Compound & Space group & Case & Functional & Remark & Heat of formation [eV/atom] & experiment \\
\hline
monoclinic Mo$_{2}$NbW & P2/m & - & PET-OMAD-S (machine-learned potential) & - & -0.05 & - \\
HfTa2Nb2N5 & R-3m & - & DFT (r2SCAN) & doubtful: it includes the strain energy of another functional's geometry & -1.19 & - \\
SnMoSe4 & P-3m1 & - & PET-MAD-S 1.6 (machine-learned potential) & doubtful: it includes the strain energy of another functional's geometry & -0.33 & - \\
trigonal MnCdMgO$_{3}$ & P3m1 & - & DFT (PBEsol) & - & -1.62 & - \\
rock-salt cadmium(II) selenide & - & starting from the halite prototype & PBE+D3(BJ) & - & -0.50 & CdSe (P63mc): formation enthalpy = -144.8 kJ/mol \\
hexagonal Be$_{3}$TlPBi$_{2}$ & P$\bar{6}$m2 & - & LAK & doubtful: it includes the strain energy of another functional's geometry & 0.22 & - \\
monoclinic GaSc$_{4}$YN$_{6}$ & C2 & - & SevenNet-l3i5 (machine-learned potential) & - & -1.54 & - \\
Ta3TiC4 & Cmmm & - & BLYP & - & -0.78 & - \\
Sr2TiZrO6 & P4/mmm & - & PW91 & - & -3.34 & - \\
orthorhombic TaAlLa$_{2}$O$_{7}$ & Cmmm & - & DFT (PBE) & - & -2.78 & - \\
rhombohedral RuMo & R$\bar{3}$m & - & PET-MAD-S 1.6 (machine-learned potential) & - & 0.16 & - \\
Mg3CdN & Pm-3m & - & SevenNet-0 (machine-learned potential) & - & -0.32 & - \\